Calculated properties

Formula & Symmetry & System & Method & Remark & Result \\
\hline
tetragonal iridium(IV) oxide & P4$_2$/mnm, tetragonal & substitutional Re on the Ir site (Re$_{Ir}$), 1 out of 8 & HSE06 & doubtful: it includes the strain energy of another functional's geometry & substitution energy E$_{sub}$ -2.86 eV \\
MgCdZn3Te5 & Imm2 & (100) surface, 4.4 Å film & LDA & - & ionization energy 5.54 eV \\
cubic MgYPdAg(110) & F$\bar{4}$3m, cubic & thickness t = 7.2 Å & v2-sregTM & - & work function 3.58 eV \\
Ti4Pt4AlInSb2 & I-4 & - & BLYP & doubtful: it includes the strain energy of another functional's geometry & formation energy from the elements -0.83 eV atom⁻¹ \\
Ba$_2$PtPd & - & (100) surface slab, thickness ≈ 11 Å, indices referred to the ordered cell, Rh substituted for the outermost Pd & PBEsol & - & average nearest-neighbor distance 2.810 Å; distance between the outermost atomic planes 9.358 Å; nearest-neighbor distance between a substituted site and the rest of the film 2.500 Å \\
monoclinic Cs$_2$Tl$_3$Br$_5$ & C2/m, monoclinic & - & r²SCAN & - & calculated largest energy gap near the Fermi level 3.206 eV; calculated energy separation between the highest filled and lowest empty states 3.206 eV \\
rhombohedral Zr$_3$TiSe$_8$ & R$\bar{3}$m, rhombohedral & ultrathin sheet, 2-layer slab & HISS & doubtful: this k-mesh is coarse for a metal & EA 5.26 eV \\
orthorhombic NbW(010) & Cmmm, orthorhombic & thickness t = 11.3 Å & HSE06 & - & work function 4.78 eV \\